Computed values

Crystal	Case	Method	Distance between the closest pair of scandium and carbon atoms [angstrom]
gaseous Sc(vinyl)3⁻	doublet, rearranged, anion of: trivinylscandium	ωB97X-D3(BJ)	2.243